Calculated properties

Calculations on a neutral S vacancy (next to 3 Mo) in ZrMoS2Te2 [P3m1] (24-atom cell, from the pure elements) with r2SCAN+rVV10 yield a formation energy of 3.62 eV.

With r2SCAN+rVV10, we obtain for the neutral Pb self-interstitial (Pb_i) in CaPb4S5 (calcium lead sulfide) [I4/m] (30-atom host supercell, chemical potentials taken from the elemental phases) a formation energy of 3.23 eV.

With hybrid DFT (HSE06), we obtain for a neutral O vacancy (V_O) (next to 2 Fe and 2 Ni) in inverse spinel nickel ferrite [Imma] (28-atom host supercell, chemical potentials taken from the elemental phases) (remark: doubtful: it includes the strain energy of another functional's geometry) a formation energy of 3.47 eV.

With WC, we obtain for a neutral P-on-Al antisite (site 2 of 3) in In3Al3PSb5 [P3m1] (36-atom cell, from the pure elements) a formation energy of 1.69 eV.

With MACE-MPA-0 (machine-learned potential), we obtain for the neutral Hf self-interstitial (Hf_i) in Hf3TaSe8 (hafnium tantalum selenide) [P-3m1] (36-atom host supercell, chemical potentials taken from the elemental phases) (remark: doubtful: it includes the strain energy of another functional's geometry) a formation energy of -1.63 eV.

Calculations on a neutral Bi vacancy (V_Bi) in MgPt6Bi intermetallic [P4/mmm] (32-atom host supercell, chemical potentials taken from the elemental phases) with PET-OMAD-S (machine-learned potential) yield a formation energy of 1.45 eV.

With DFT-PBEsol, we obtain for the neutral C self-interstitial (C_i) in Sc8CS4 [R-3m] (26-atom host supercell, chemical potentials taken from the elemental phases) a formation energy of -1.71 eV.

Calculations on a neutral B vacancy (V_B) (site 2 of 2) in InAl2B2As5 [P1] (30-atom host supercell, chemical potentials taken from the elemental phases) with DFT-PBEsol yield a formation energy of 0.33 eV.

Calculations on a neutral Ag vacancy in KAgF4 [I4/mcm] (24-atom cell, from the pure elements) with PBEsol+D3(BJ) (remark: doubtful: it includes the strain energy of another functional's geometry) yield a formation energy of 6.27 eV.

Calculations on a neutral Zn vacancy (site 1 of 3) in Cd3HgZn3S7 [R3m] (42-atom cell, from the pure elements) with DFT-PBEsol (remark: doubtful) yield a formation energy of 4.02 eV.

Calculations on a neutral Co-on-Si antisite in ThCr2Si2-type LaCo2Si2 [I4/mmm] (25-atom cell, from the pure elements) with AM05 (remark: doubtful: it includes the strain energy of another functional's geometry) yield a formation energy of 2.50 eV.

Calculations on neutral antisite In on the Y sublattice (In_Y) in CaYPt4In2 intermetallic [P-6m2] (32-atom host supercell, chemical potentials taken from the elemental phases) with DFT (r2SCAN) yield a formation energy of 2.44 eV.

Calculations on a neutral N vacancy (Vac_N) (site 1 of 6) in HfNb3V2N6 (hafnium niobium vanadium nitride) [P3m1] (48-atom host supercell, chemical potentials taken from the elemental phases) with PET-MAD-S 1.6 (machine-learned potential) yield a formation energy of 1.83 eV.

With r2SCAN+SOC, we obtain for a neutral In vacancy (V_In) (next to 1 Hf, 4 In and 7 Ti) in HfTi5In6 intermetallic [Immm] (36-atom host supercell, chemical potentials taken from the elemental phases) (remark: doubtful: it includes the strain energy of another functional's geometry) a formation energy of 2.42 eV.

Calculations on a neutral Pt vacancy (V_Pt) in Zr6PtIn intermetallic [Pm-3] (32-atom host supercell, chemical potentials taken from the elemental phases) with OFR2 (remark: doubtful: it includes the strain energy of another functional's geometry) yield a formation energy of 4.74 eV.

Calculations on a neutral Ge vacancy (site 2 of 5) in Si8Ge5Sn3 [P1] (32-atom cell, from the pure elements) with BEEF-vdW (remark: doubtful: it includes the strain energy of another functional's geometry) yield a formation energy of 2.02 eV.